We ran r2SCAN+rVV10 on Cu2PS5 (No. 1) and found that its elastic stiffness C11 is 53.4 GPa, its elastic stiffness C12 is 20.6 GPa, its elastic stiffness C13 is 24.0 GPa, its elastic stiffness C22 is 64.8 GPa, its elastic stiffness C23 is 15.1 GPa and its elastic stiffness C33 is 77.2 GPa.

We ran r²SCAN on CsO2 (No. 12) and found that its elastic stiffness C44 is 11.1 GPa, its elastic stiffness C55 is 16.6 GPa, its elastic stiffness C66 is 6.8 GPa, its elastic stiffness C15 is 9.7 GPa, its elastic stiffness C25 is -7.6 GPa and its elastic stiffness C35 is -3.3 GPa.

When MnTaS4 (No. 31) is calculated with r2SCAN+rVV10, the elastic stiffness C44 is 7.2 GPa, the elastic stiffness C55 is 10.0 GPa and the elastic stiffness C66 is 59.7 GPa.

When MgRuGe (No. 129) is calculated with r²SCAN, the elastic stiffness C11 is 183 GPa, the elastic stiffness C12 is 49.4 GPa, the elastic stiffness C13 is 77.2 GPa, the elastic stiffness C33 is 175 GPa, the elastic stiffness C44 is 44.1 GPa and the elastic stiffness C66 is 74.1 GPa.

We ran r²SCAN on Hf2ZrZnN (No. 63) and found that its elastic stiffness C11 is 295 GPa, its elastic stiffness C12 is 107 GPa, its elastic stiffness C13 is 89.5 GPa, its elastic stiffness C22 is 247 GPa, its elastic stiffness C23 is 87.3 GPa and its elastic stiffness C33 is 292 GPa.

We ran r²SCAN on Ca8MgN4 (No. 87) and found that its elastic stiffness C16 is 9.1 GPa.

We ran r²SCAN on Sc6Te2S (No. 12) and found that its elastic stiffness C44 is 57.3 GPa, its elastic stiffness C55 is 38.7 GPa, its elastic stiffness C66 is 65.0 GPa, its elastic stiffness C15 is -7.9 GPa, its elastic stiffness C25 is -2.3 GPa and its elastic stiffness C35 is 8.4 GPa.

When YNbPd2Sn2 (No. 31) is calculated with r²SCAN, the elastic stiffness C44 is 56.8 GPa, the elastic stiffness C55 is 59.7 GPa and the elastic stiffness C66 is 46.9 GPa.

When KCuPO4·H2O (No. 14) is calculated with r²SCAN, the elastic stiffness C11 is 53.1 GPa, the elastic stiffness C12 is 23.3 GPa, the elastic stiffness C13 is 16.7 GPa, the elastic stiffness C22 is 61.4 GPa, the elastic stiffness C23 is 31.9 GPa and the elastic stiffness C33 is 45.9 GPa.

When AgCrSnS3 (No. 63) is calculated with r²SCAN, the elastic stiffness C44 is 20.0 GPa, the elastic stiffness C55 is 30.6 GPa and the elastic stiffness C66 is 24.2 GPa.

We ran r²SCAN on GdGaGe2O7 (No. 14) and found that its elastic stiffness C11 is 180 GPa, its elastic stiffness C12 is 83.4 GPa, its elastic stiffness C13 is 98.1 GPa, its elastic stiffness C22 is 299 GPa, its elastic stiffness C23 is 115 GPa and its elastic stiffness C33 is 239 GPa.

When ScTi4Zn5 (No. 123) is calculated with r²SCAN, the elastic stiffness C11 is 126 GPa, the elastic stiffness C12 is 99.5 GPa, the elastic stiffness C13 is 96.2 GPa, the elastic stiffness C33 is 141 GPa, the elastic stiffness C44 is 97.1 GPa and the elastic stiffness C66 is 109 GPa.

When HfTaMo4 (No. 65) is calculated with r²SCAN, the elastic stiffness C44 is 92.9 GPa, the elastic stiffness C55 is 151 GPa and the elastic stiffness C66 is 94.5 GPa.

When ScRh2Zn (No. 123) is calculated with r²SCAN, the elastic stiffness C11 is 250 GPa, the elastic stiffness C12 is 117 GPa, the elastic stiffness C13 is 138 GPa, the elastic stiffness C33 is 231 GPa, the elastic stiffness C44 is 80.8 GPa and the elastic stiffness C66 is 74.7 GPa.

When La2O2(CN2) (No. 194) is calculated with r²SCAN, the elastic stiffness C11 is 159 GPa, the elastic stiffness C12 is 75.2 GPa, the elastic stiffness C13 is 75.3 GPa, the elastic stiffness C33 is 176 GPa and the elastic stiffness C44 is 3.8 GPa.

We ran r²SCAN on Y5Sn11 (No. 71) and found that its elastic stiffness C11 is 117 GPa, its elastic stiffness C12 is 58.7 GPa, its elastic stiffness C13 is 34.5 GPa, its elastic stiffness C22 is 103 GPa, its elastic stiffness C23 is 40.9 GPa and its elastic stiffness C33 is 89.5 GPa.

We ran r2SCAN+U on CaVMoO6 (No. 9) and found that its elastic stiffness C11 is 218 GPa, its elastic stiffness C12 is 94.5 GPa, its elastic stiffness C13 is 63.9 GPa, its elastic stiffness C22 is 234 GPa, its elastic stiffness C23 is 61.4 GPa and its elastic stiffness C33 is 116 GPa.

When InNbTeO5(TeO3) (No. 29) is calculated with r²SCAN, the elastic stiffness C11 is 144 GPa, the elastic stiffness C12 is 33.3 GPa, the elastic stiffness C13 is 60.6 GPa, the elastic stiffness C22 is 121 GPa, the elastic stiffness C23 is 32.0 GPa and the elastic stiffness C33 is 200 GPa.

When UVB4 (No. 55) is calculated with r²SCAN, the elastic stiffness C44 is 239 GPa, the elastic stiffness C55 is 241 GPa and the elastic stiffness C66 is 256 GPa.

When C4H8N10O4 (No. 14) is calculated with r2SCAN+rVV10, the elastic stiffness C11 is 24.8 GPa, the elastic stiffness C12 is 18.3 GPa, the elastic stiffness C13 is 17.7 GPa, the elastic stiffness C22 is 76.8 GPa, the elastic stiffness C23 is 30.9 GPa and the elastic stiffness C33 is 40.7 GPa.

When Na3BeAlSi2O8 (No. 18) is calculated with r²SCAN, the elastic stiffness C44 is 51.2 GPa, the elastic stiffness C55 is 70.2 GPa and the elastic stiffness C66 is 71.6 GPa.

We ran r²SCAN on In2O(PO4) (P-1) and found that its elastic stiffness C11 is 172 GPa, its elastic stiffness C12 is 65.0 GPa, its elastic stiffness C13 is 62.6 GPa, its elastic stiffness C22 is 235 GPa, its elastic stiffness C23 is 53.9 GPa and its elastic stiffness C33 is 152 GPa.

We ran r²SCAN on CaZrCo4P4 (No. 123) and found that its elastic stiffness C11 is 307 GPa, its elastic stiffness C12 is 63.9 GPa, its elastic stiffness C13 is 94.9 GPa, its elastic stiffness C33 is 222 GPa, its elastic stiffness C44 is 113 GPa and its elastic stiffness C66 is 98.0 GPa.

We ran r²SCAN on LaMgSi2 (No. 141) and found that its elastic stiffness C11 is 139 GPa, its elastic stiffness C12 is 40.7 GPa, its elastic stiffness C13 is 34.4 GPa, its elastic stiffness C33 is 178 GPa, its elastic stiffness C44 is 56.2 GPa and its elastic stiffness C66 is 63.2 GPa.

We ran r²SCAN on Y4S3 (No. 12) and found that its elastic stiffness C11 is 129 GPa, its elastic stiffness C12 is 60.0 GPa, its elastic stiffness C13 is 55.9 GPa, its elastic stiffness C22 is 133 GPa, its elastic stiffness C23 is 45.5 GPa and its elastic stiffness C33 is 153 GPa.

When BaLaAuSeS2 (No. 63) is calculated with r2SCAN+rVV10 (remark: elastically unstable), the elastic stiffness C44 is -11.6 GPa, the elastic stiffness C55 is 25.2 GPa and the elastic stiffness C66 is 38.5 GPa.

When Ca2HfS4 (No. 65) is calculated with r²SCAN, the elastic stiffness C44 is 30.2 GPa, the elastic stiffness C55 is 38.6 GPa and the elastic stiffness C66 is 28.7 GPa.

We ran r2SCAN+U on NaVO(AsO4) (No. 14) and found that its elastic stiffness C44 is 40.5 GPa, its elastic stiffness C55 is 59.2 GPa, its elastic stiffness C66 is 50.4 GPa, its elastic stiffness C15 is 22.9 GPa, its elastic stiffness C25 is 8.0 GPa and its elastic stiffness C35 is 12.7 GPa.

We ran r²SCAN on Ca3BiO6 (No. 148) and found that its elastic stiffness C11 is 141 GPa, its elastic stiffness C12 is 75.4 GPa, its elastic stiffness C13 is 76.9 GPa, its elastic stiffness C33 is 129 GPa, its elastic stiffness C44 is 15.8 GPa and its elastic stiffness C14 is 6.7 GPa.

We ran r²SCAN on BaMgZn2 (No. 62) and found that its elastic stiffness C44 is 17.7 GPa, its elastic stiffness C55 is 16.8 GPa and its elastic stiffness C66 is 15.6 GPa.

When D019 MoCo3 is calculated with r²SCAN, the elastic stiffness C11 is 410 GPa, the elastic stiffness C12 is 174 GPa, the elastic stiffness C13 is 118 GPa, the elastic stiffness C33 is 435 GPa and the elastic stiffness C44 is 106 GPa.

When half-Heusler HfIrAs is calculated with r²SCAN, the elastic stiffness C11 is 245 GPa, the elastic stiffness C12 is 140 GPa and the elastic stiffness C44 is 76.3 GPa.